DFT results

complex of one oxygen vacancy and 2 fluorine atoms near the interface of orthorhombic-phase HfO2(100) on amorphous SiO2, in orthorhombic HfO2, 0.7 Å from interface 1 | HSE06 (remark: one site in one model; one charge is only metastable; includes a wider rearrangement of the stack; this method missed its lab check) | thermodynamic transition level (0/-1) with respect to the valence band maximum of orthorhombic HfO2: 6.60 eV